m-zirconia, ruthenium substitutional on zirconium, N↑ − N↓ equivalent to 1 μB at q = -1 and 0 μB at q = -2; r²SCAN (remark: such values missed their lab check); lattice relaxation energy in charge state -1, starting from the relaxed structure of charge state -2 0.89 eV; dimensionless Huang–Rhys coupling constant S for the defect relaxing in charge state -1 from its charge -2 geometry 21; effective phonon energy ħΩ in charge state -1, along the -1/-2 configuration coordinate 34 meV; lattice relaxation energy in charge state -2, starting from the relaxed structure of charge state -1 0.77 eV; dimensionless Huang–Rhys coupling constant S for the defect relaxing in charge state -2 from its charge -1 geometry 20; effective phonon energy ħΩ in charge state -2, along the -1/-2 configuration coordinate 30 meV
diamond-cubic germanium, hydrogen at an interstitial site neighboring tin on a lattice site, spin state with total moment 0 μB for defect charge +1 and 1 μB for defect charge 0, metastable form of the defect at charge +1; HSE (remark: one charge is never the lowest (negative U); the pair isn't bound at some charges; one charge would lose its carrier to a band; such values missed their lab check); lattice relaxation energy in charge state +1, starting from the relaxed structure of charge state 0 0.06 eV; dimensionless Huang–Rhys coupling constant S for the defect relaxing in charge state +1 from its charge 0 geometry 5.3; effective phonon energy ħΩ in charge state +1, along the +1/0 configuration coordinate 11 meV; lattice relaxation energy in charge state 0, starting from the relaxed structure of charge state +1 0.08 eV; dimensionless Huang–Rhys coupling constant S for the defect relaxing in charge state 0 from its charge +1 geometry 6.3; effective phonon energy ħΩ in charge state 0, along the +1/0 configuration coordinate 13 meV
wurtzite aluminum nitride [P6_3mc], aluminum-site vacancy neighboring a beryllium substitutional on aluminum, N↑ − N↓ equivalent to 0 μB at q = -2 and 1 μB at q = -3; DD-r2SCAN (remark: the spin is unsure; may be a broken-symmetry spin state; the pair isn't bound at some charges; such values missed their lab check); lattice relaxation energy in charge state -2, starting from the relaxed structure of charge state -3 0.82 eV; dimensionless Huang–Rhys coupling constant S for the defect relaxing in charge state -2 from its charge -3 geometry 13; effective phonon energy ħΩ in charge state -2, along the -2/-3 configuration coordinate 55 meV; lattice relaxation energy in charge state -3, starting from the relaxed structure of charge state -2 0.87 eV; dimensionless Huang–Rhys coupling constant S for the defect relaxing in charge state -3 from its charge -2 geometry 13; effective phonon energy ħΩ in charge state -3, along the -2/-3 configuration coordinate 59 meV
α-quartz silica, phosphorus substitutional on oxygen, N↑ − N↓ equivalent to 2 μB at q = +1 and 1 μB at q = 0; HSE (remark: the spin is unsure; such values missed their lab check); lattice relaxation energy in charge state +1, starting from the relaxed structure of charge state 0 1.20 eV; dimensionless Huang–Rhys coupling constant S for the defect relaxing in charge state +1 from its charge 0 geometry 32; effective phonon energy ħΩ in charge state +1, along the +1/0 configuration coordinate 30 meV; lattice relaxation energy in charge state 0, starting from the relaxed structure of charge state +1 1.30 eV; dimensionless Huang–Rhys coupling constant S for the defect relaxing in charge state 0 from its charge +1 geometry 33; effective phonon energy ħΩ in charge state 0, along the +1/0 configuration coordinate 32 meV
monoclinic hafnium oxide, titanium at an interstitial site, N↑ − N↓ equivalent to 0 μB at q = +2 and 1 μB at q = +1; HSE (remark: the spin is unsure; a lower electronic state was found; such values missed their lab check); lattice relaxation energy in charge state +2, starting from the relaxed structure of charge state +1 0.86 eV; dimensionless Huang–Rhys coupling constant S for the defect relaxing in charge state +2 from its charge +1 geometry 19; effective phonon energy ħΩ in charge state +2, along the +2/+1 configuration coordinate 37 meV; lattice relaxation energy in charge state +1, starting from the relaxed structure of charge state +2 0.85 eV; dimensionless Huang–Rhys coupling constant S for the defect relaxing in charge state +1 from its charge +2 geometry 19; effective phonon energy ħΩ in charge state +1, along the +2/+1 configuration coordinate 36 meV
β-silicon nitride, arsenic substitutional on nitrogen, on N bonded to 3 Si at 1.73 Å on average, magnetization 1 μB per cell at charge +1 and 0 μB per cell at charge 0, not the lowest-energy form at charge 0; HISS (remark: one charge is never the lowest (negative U); such values missed their lab check); lattice relaxation energy in charge state +1, starting from the relaxed structure of charge state 0 0.79 eV; dimensionless Huang–Rhys coupling constant S for the defect relaxing in charge state +1 from its charge 0 geometry 10; effective phonon energy ħΩ in charge state +1, along the +1/0 configuration coordinate 68 meV; lattice relaxation energy in charge state 0, starting from the relaxed structure of charge state +1 0.84 eV; dimensionless Huang–Rhys coupling constant S for the defect relaxing in charge state 0 from its charge +1 geometry 11; effective phonon energy ħΩ in charge state 0, along the +1/0 configuration coordinate 71 meV
CuAu-type As2GaIn, platinum substitutional on gallium, N↑ − N↓ equivalent to 0 μB at q = +1 and 1 μB at q = 0; HISS (remark: the spin is unsure; such values missed their lab check); lattice relaxation energy in charge state +1, starting from the relaxed structure of charge state 0 0.09 eV; dimensionless Huang–Rhys coupling constant S for the defect relaxing in charge state +1 from its charge 0 geometry 6.1; effective phonon energy ħΩ in charge state +1, along the +1/0 configuration coordinate 13 meV; lattice relaxation energy in charge state 0, starting from the relaxed structure of charge state +1 0.10 eV; dimensionless Huang–Rhys coupling constant S for the defect relaxing in charge state 0 from its charge +1 geometry 6.5; effective phonon energy ħΩ in charge state 0, along the +1/0 configuration coordinate 14 meV
4H-SiC [P63mc], Au on Si's site, on the hexagonal site of Si, net spin 3 μB at charge 0 and 2 μB at charge -1; DD-r2SCAN (remark: such values missed their lab check); lattice relaxation energy in charge state 0, starting from the relaxed structure of charge state -1 0.27 eV; dimensionless Huang–Rhys coupling constant S for the defect relaxing in charge state 0 from its charge -1 geometry 5.7; effective phonon energy ħΩ in charge state 0, along the 0/-1 configuration coordinate 36 meV; lattice relaxation energy in charge state -1, starting from the relaxed structure of charge state 0 0.27 eV; dimensionless Huang–Rhys coupling constant S for the defect relaxing in charge state -1 from its charge 0 geometry 5.6; effective phonon energy ħΩ in charge state -1, along the 0/-1 configuration coordinate 37 meV
IGZO [P2/m], oxygen-site vacancy neighboring a gallium antisite on the zinc site, ordered-cation model, O site with local environment In×3, Zn×1, mean 2.12 Å, N↑ − N↓ equivalent to 0 μB at q = +3 and 1 μB at q = +2; HISS (remark: one charge is never the lowest (negative U); the pair isn't bound at some charges; such values missed their lab check); lattice relaxation energy in charge state +3, starting from the relaxed structure of charge state +2 1.12 eV; dimensionless Huang–Rhys coupling constant S for the defect relaxing in charge state +3 from its charge +2 geometry 43; effective phonon energy ħΩ in charge state +3, along the +3/+2 configuration coordinate 22 meV; effective phonon energy ħΩ in charge state +2, along the +3/+2 configuration coordinate 22 meV; spectral width of the emission at T = 0 K (h⁺ capture, initial q = +2) 0.46 eV
alpha-Al2O3 [R-3c], S on O's site, net spin 1 μB at charge +3 and 0 μB at charge +2, in a metastable form at charge +3; r²SCAN (remark: one charge is never the lowest (negative U); one charge would lose its carrier to a band; from an extrapolated curve; such values missed their lab check); lattice relaxation energy in charge state +3, starting from the relaxed structure of charge state +2 0.97 eV; dimensionless Huang–Rhys coupling constant S for the defect relaxing in charge state +3 from its charge +2 geometry 20
diamond cubic Si [Fd-3m], interstitial Ge, net spin 1 μB at charge +1 and 0 μB at charge 0, in a metastable form at charge +1; r²SCAN (remark: one charge is never the lowest (negative U); such values missed their lab check); lattice relaxation energy in charge state +1, starting from the relaxed structure of charge state 0 0.25 eV; lattice relaxation energy in charge state 0, starting from the relaxed structure of charge state +1 0.31 eV
wurtzite gallium nitride, hydrogen at an interstitial site neighboring a germanium substitutional on gallium, spin state with total moment 1 μB for defect charge +1 and 0 μB for defect charge 0, metastable form of the defect at charge +1; r²SCAN (remark: one charge is never the lowest (negative U); the pair isn't bound at some charges; such values missed their lab check); lattice relaxation energy in charge state +1, starting from the relaxed structure of charge state 0 0.85 eV; dimensionless Huang–Rhys coupling constant S for the defect relaxing in charge state +1 from its charge 0 geometry 22; effective phonon energy ħΩ in charge state +1, along the +1/0 configuration coordinate 35 meV; lattice relaxation energy in charge state 0, starting from the relaxed structure of charge state +1 1.13 eV; dimensionless Huang–Rhys coupling constant S for the defect relaxing in charge state 0 from its charge +1 geometry 22; effective phonon energy ħΩ in charge state 0, along the +1/0 configuration coordinate 48 meV
HZO [Pc], zirconium-site vacancy, spin state with total moment 0 μB for defect charge -2 and 1 μB for defect charge -3, metastable form of the defect at charge -3; HISS (remark: a lower electronic state was found; one charge is never the lowest (negative U); such values missed their lab check); lattice relaxation energy in charge state -2, starting from the relaxed structure of charge state -3 3.65 eV